Q: What does GGA-PBEsol give for rhombohedral germanium telluride (+0.5% uniaxial strain along [11-20])?
A: The average lateral strain is -0.144 %.

Q: What does GGA-PBEsol give for InGa₄AlAs₆ (space group No. 156) (-1% uniaxial strain along [0001])?
A: The average lateral strain is 0.189 %.

Task: estimate the GGA-PBEsol result for Pb₂TiSnO₆ (space group No. 99) (-0.5% uniaxial strain along [001]).
Answer: average lateral strain 0.150 %

Q: What does GGA-PBEsol give for SrHfNi₂Sb₂ (space group No. 160) (-2% uniaxial strain along [1-100])?
A: The average lateral strain is 0.774 %.

Q: What does GGA-PBEsol give for Mn2AuZn (space group P4/mmm) (+1% uniaxial strain along [110])?
A: The average lateral strain is -0.284 %.

Task: estimate the GGA-PBE result for HfZrC₂ (space group No. 123) (-0.5% uniaxial strain along [001]).
Answer: average lateral strain 0.090 %

Task: estimate the r²SCAN result for ZrNi₆Si₆ (space group No. 191) (-0.75% uniaxial strain along [0001]).
Answer: average lateral strain 0.198 %

Q: What does GGA-PBEsol give for Cd₃MnAs₂I₂ (space group No. 156) (-1% uniaxial strain along [1-100])?
A: The average lateral strain is 0.364 %.

Q: What does GGA-PBEsol give for strontium lanthanum gallate (space group No. 107) (+1% uniaxial strain along [110])?
A: The average lateral strain is -0.265 %.

Q: What does PBE+D3(BJ) give for BiSbSe₃ (space group No. 160) (-1.5% uniaxial strain along [11-20])?
A: The average lateral strain is 0.490 %.

Task: estimate the GGA-PBEsol result for SnSi₂Ge₃ (space group No. 156) (+1% uniaxial strain along [0001]).
Answer: average lateral strain -0.193 %

Task: estimate the r²SCAN result for TaNbCN (space group No. 156) (+1.2% uniaxial strain along [0001]).
Answer: average lateral strain -0.180 %

Q: What does GGA-PBE give for Mn₂Pd₃Ag₃ (space group No. 107) (+0.75% uniaxial strain along [001])?
A: The average lateral strain is -0.287 %.

Q: What does GGA-PBEsol give for silver nitrate (space group No. 161) (+1% uniaxial strain along [0001])?
A: The average lateral strain is -0.320 %.

Task: estimate the GGA-PBEsol result for Mg₂Cd₄Se₃Te₃ (space group No. 156) (-0.8% uniaxial strain along [11-20]).
Answer: average lateral strain 0.278 %

Task: estimate the GGA-PBE result for rutile zinc fluoride (space group No. 136) (-3% uniaxial strain along [001]).
Answer: average lateral strain 1.269 %